DFT results

crystal & space group & system & theory & remark & result \\
\hline
β-TaNO & P21/c & S substituting for N, 1 in 8 & PBE & - & cell length a 5.093 Å; cell parameter along the b axis 5.137 Å; lattice constant c 5.354 Å; average nearest-neighbor distance at the 4-coordinate dopant site 2.363 Å; volume change per atom 5.027 % \\
Ni3Al4 & C2/m & (001) surface, 13.7 Å film & PBEsol & - & work function φ 4.46 eV \\
monoclinic W$_{4}$Ti & C2/m, no. 12 & - & EAM (force field) & - & polycrystalline shear modulus in the Voigt-Reuss-Hill approximation 124.3 GPa; Young's modulus (Voigt–Reuss–Hill average) 318.0 GPa \\
Ga2AlP2Sb & P3m1 & (11-20) surface, 4.1 Å film & PBE & - & mean NN distance 2.371 Å; distance between the top and bottom atomic planes of the slab 3.102 Å; shortest nearest-neighbor distance 2.308 Å \\
CoNiSnSi & P4mm & (110) surface, 6.8 Å film & PBE & - & work function φ 4.41 eV \\
orthorhombic Ag$_{2}$Mg & Cmcm, no. 63 & - & PET-OMAD-S (machine-learned potential) & - & enthalpy of formation -0.19 eV per atom \\
Fe2Ni2Tl2TeS3 & C2 & - & LDA & not the ground state; doubtful: it includes the strain energy of another functional's geometry & enthalpy of formation -0.37 eV per atom \\
tetragonal calcium copper oxychloride(100) & I4/mmm, no. 139 & t$_{film}$ = 3.8 Å & r2SCAN & - & work function φ 5.33 eV \\
zinc blende aluminum antimonide(110) & - & t$_{film}$ = 4.4 Å & MACE-MPA-0 (machine-learned potential) & - & surface energy γ 0.46 J/m² \\
NaCl-type scandium arsenide & - & neutral lithium interstitial, supercell size: 32 atoms & PBE & - & electronic density of states near the Fermi level (within about 0.4 eV) 0.170 states/eV per atom \\
orthorhombic Si$_{3}$GeSn$_{2}$(100) & Imm2, no. 44 & H-passivated thin film, t = 4.1 Å & HSE06@PBE & - & EA 3.12 eV \\
α-stannous oxide & P4/nmm, no. 129 & two-dimensional structure, 1 ML & r2SCAN+rVV10 & - & cleaving energy 0.50 J/m² \\
MoS2 & - & neutral S vacancy in a sheet, under +1.2% of biaxial strain in its plane, 36-atom cell & PBEsol & - & EA 4.81 eV \\
C54 TiSi2 & Fddd & (010) surface, 6.1 Å film & PBEsol & - & surface energy γ 2.13 J/m² \\
rhombohedral Zn$_{2}$Cd$_{2}$TeSe$_{3}$ & R3m, no. 160 & - & LDA & - & enthalpy of formation -0.47 eV per atom \\
Hf3Zr2N5 & Immm & - & LDA (VWN) & - & electronic density of states near the Fermi level (within about 0.4 eV) 0.302 states/eV per atom \\